DFT results

| crystal | space group | case | method | remark | result |
|---|---|---|---|---|---|
| RuCo4Ni5 | P3m1 | - | r2SCAN meta-GGA | - | mean density of states in a window of roughly ±0.2 eV centred on EF 1.161 states/eV per atom; spin polarisation in the vicinity of the Fermi level -57.87 %; largest local magnetic moment (spin contribution) 1.971 Bohr magnetons |
| Mo4CrNb | Cmmm | - | r2SCAN meta-GGA | - | Debye temperature (elastic) 456.7 K |
| Fe2OTeCl2 | Pmmn | pressurized to 1 GPa | r²SCAN+rVV10 | - | net magnetic moment μ 1.28 μB per atom |
| SnAg2CaSe4 | I-42m | using the CaAg2SnS4 cell parameters | HSE06 hybrid DFT | - | calculated smallest valence-to-conduction band gap at the same k-point 1.845 eV; hole effective mass mh* harmonically averaged over directions 0.422 m₀ |
| ULi4O5 | I4/m | ε_biax = +0.75% in the (001) plane | DFT (PBEsol) | without LO-TO splitting | ω_max(Γ) 700 cm-1 |
| SrPbPBr | R3m | - | DSH | - | calculated smallest valence-to-conduction band gap at the same k-point 2.225 eV |
| SrRuFeO6 | P-31c | -3% biaxial strain in the (0001) plane | DFT (PBEsol) | doubtful | net magnetic moment μ 0.00 μB per atom |
| MgRh2CoC | P4/mmm | - | r2SCAN meta-GGA | - | mean density of states in a window of roughly ±0.2 eV centred on EF 0.376 states/eV per atom; spin polarisation in the vicinity of the Fermi level -57.01 %; Voigt–Reuss–Hill shear modulus 101.5 GPa; aggregate Young's modulus Y (VRH) 260.1 GPa; elastic stiffness constant C11 400.6 GPa; elastic stiffness constant C12 121.6 GPa |